Computed values

Calculations on orthorhombic ZnCu2SiS4 (Fmm2) with HSE06 yield a computed band gap of 2.57 eV. In experiments on ZnCu2SiS4 (phase not stated), the optical gap is 3.25 eV (300 K, unpolarized light, optical absorption).